formula & symmetry & system & theory & remark & result \\
\hline
wz-AlN:Mg,Ti with 8.33% Mg and 8.33% Ti as percentages of all cation sites & - & +3% biaxially strained (0001) film, disorder represented by a single Al$_{40}$Mg$_4$Ti$_4$N$_{48}$ SQS, concerted polarization flip through the flat-layered hexagonal structure & LDA & not checked against measurements & ΔE$_{sw}$ (switching barrier) 88.4 meV per formula unit; total energy change on polarization reversal with the dopant configuration frozen 4.7 meV per formula unit; half of the polarisation reversal 2P_s along the c-axis 111.2 μC/cm2 \\
α-cristobalite SiO$_2$(101) with 4.9 Q³ silanols/nm² & - & Sc atom (bonded to 11 C, and to O of the surface) of intact adsorbed Sc(MeCp)3, areal coverage of 0.61 per square nanometer & PBEsol ΔSCF on r2SCAN+rVV10 geometries & its lab check passed, but had no case like this; partly dissociated, with a bond stretched by over 18%; its calibration, in a metal, may not carry over; less sure for a transition metal in a compound & E$_B$(Sc 2p3/2) (adsorbate-free surface E$_{vac}$ = 0, calibrated to one experimental line) 404.68 eV \\
zinc-blende GaP & F-43m & Te on P's site next to a vacancy of Ga, charge -1, spin 1/2, about Cs symmetry, nucleus: Ga with 4 P at 2.35 to 2.38 Å, 2.35 Å from the atom with the most spin, mean of 2 alike & HSE06 & the isotropic part lacks core polarization & A$_{iso}$(⁶⁹Ga) -51.3 MHz; ⁶⁹Ga anisotropic hyperfine parameter b (A∥ = a + 2b) 2.65 MHz \\
InSb (F-43m) with S on 1.56% of the Sb sites (2.3×10²⁰ cm⁻³) & - & periodic array of neutral dopants, at the undoped r2SCAN+rVV10 lattice, no spin-orbit coupling & r²SCAN & the same calculation in HSE06 missed its lab check; the band is ill-defined at some k-points; the Fermi level is uncertain; the sampled k-points may miss some valleys & E$_F$ relative to the VB edge 0.927 eV; optical band gap widening 0.867 eV \\